First-principles data

Within HSE06 on r2SCAN geometries, an O atom (bonded to 2 In and 2 Zn at 1.91 to 2.33 Å) in amorphous InGaZnO4 (defect-free, quenched sample 5) (remark: such values missed their lab check; a learned potential made the glass) is found to have an oxygen-17 quadrupolar coupling C_Q of -2.95 MHz.
Within LAK on r2SCAN geometries, an O atom (bonded to 1 In, 1 Ga and 1 Zn; 3.27 Å from the defect) at interstitial H (charge -1; as H on metal; nearest metals Ga at 1.6 Å, In at 2.1 Å, Ga at 2.9 Å, Ga at 3.3 Å and Ga at 3.7 Å) in amorphous multicomponent oxide with In, Ga and Zn cations in a mole ratio of 2:1:1 (remark: such values missed their lab check; a learned potential made the glass; usually not the lowest form at this charge; includes a lasting rearrangement of the glass) is found to have an oxygen-17 quadrupolar coupling C_Q of 5.54 MHz.